DFT results

DFT (r2SCAN) predicts that hexagonal KAmO<sub>2</sub>(CO<sub>3</sub>) (space group P6<sub>3</sub>/mmc, No. 194) has a m* of holes parallel to the (001) plane of 1.2 m0.
r2SCAN+rVV10 gives MgCd2ZnTe4 (space group I-4) a m* of holes parallel to the (001) plane of 0.66 m0 and an effective hole mass along the crystallographic c axis of 0.66 m0.